Formula & Space group & Functional & Largest normal-mode wavenumber at the simulation cell's Brillouin-zone center [cm^-1] \\
\hline
NaNb3O8 & C2/c & GGA-PBEsol & 882.6 \\